r2SCAN+rVV10 gives a (101)-oriented surface of Pb8TlCs8Br23 [Cm, #8] a surface formation energy of 0.2 J m⁻².
DFT (r2SCAN) gives a (011)-oriented surface of NiZr3 [Pnma, #62] (no spin) a surface formation energy of 2.0 J m⁻².
r2SCAN+rVV10 predicts that the (11-20) surface of AgAuScInO4 [R3m] has a surface formation energy of 1.3 J m⁻².
DFT (r2SCAN) predicts that a (0001)-oriented surface of CuLu3SiSe7 [P63, #173] (remark: may be polar) has a surface formation energy of 0.7 J m⁻².
DFT (r2SCAN) gives a (130)-oriented surface of Sn6PdY2 [Cmmm, #65] a surface formation energy of 0.8 J m⁻².
DFT (r2SCAN) predicts that a (115)-oriented surface of In5Pd5Ni10N3 [P4/mmm, #123] (no spin) has a surface formation energy of 1.4 J m⁻².
r2SCAN+rVV10 gives a (10-3)-oriented surface of InLa4RbTe4 [P2/m, #10] a surface formation energy of 0.6 J m⁻².
r2SCAN+rVV10 predicts that a (01-12)-oriented surface of ordered PtAs0.5P1.5 [R-3, #148] (remark: may be polar) has a surface formation energy of 2.0 J m⁻².
r2SCAN+rVV10 predicts that a (0001)-oriented surface of PdXe35 [P-6m2, #187] (remark: perhaps lowered by a distortion) has a surface formation energy of 0.0 J m⁻².
DFT (r2SCAN) gives a (100)-oriented surface of Zn14CuTlS16 [P-4m2, #115] (remark: may be polar) a surface formation energy of 0.6 J m⁻².
r2SCAN+U+rVV10 gives the (21-3) surface of Bi3CuO5 [P21/m] (remark: perhaps lowered by a distortion) a surface formation energy of 0.4 J m⁻².
DFT (r2SCAN) predicts that the (110) surface of Ba2AgScO4 [P4/mmm] (remark: may be polar) has a surface formation energy of 1.8 J m⁻².
DFT (r2SCAN) predicts that a (001)-oriented surface of V4BaO10 [C2/m, #12] has a surface formation energy of 0.3 J m⁻².
DFT (r2SCAN) predicts that the (111) surface of HfTa [Cmmm] has a surface formation energy of 1.9 J m⁻².
DFT (r2SCAN) gives a (11-20)-oriented surface of Al2Zn9Ba8Si35 [R3, #146] a surface formation energy of 0.8 J m⁻².
r2SCAN+rVV10 predicts that a (001)-oriented surface of Bi3NaO3SICl [Pmma, #51] has a surface formation energy of 0.1 J m⁻².
DFT (r2SCAN) gives a (103)-oriented surface of Al4NiFe3 [P4/mmm, #123] a surface formation energy of 1.8 J m⁻².
DFT (r2SCAN) predicts that a (110)-oriented surface of Bi12Ir4Ba [Im-3, #204] has a surface formation energy of 0.7 J m⁻².
DFT (r2SCAN) gives a (221)-oriented surface of ZnPt2Co [P4/mmm, #123] a surface formation energy of 1.8 J m⁻².
DFT (r2SCAN) gives the (001) surface of Ir2Ga [P2/m] a surface formation energy of 1.8 J m⁻².
DFT (r2SCAN) predicts that a (10-1)-oriented surface of PdBa2Si [P21/m, #11] has a surface formation energy of 0.5 J m⁻².
DFT (r2SCAN) predicts that a (112)-oriented surface of Al2Pd4BaSi2 [P4/mmm, #123] has a surface formation energy of 1.1 J m⁻².
DFT (r2SCAN) gives a (001)-oriented surface of Al2BeSiO6 [P21/c, #14] a surface formation energy of 1.5 J m⁻².
r2SCAN+D4 predicts that the (10-12) surface of 1T-MoS2 [P-3m1] (remark: perhaps lowered by a distortion) has a surface formation energy of 0.2 J m⁻².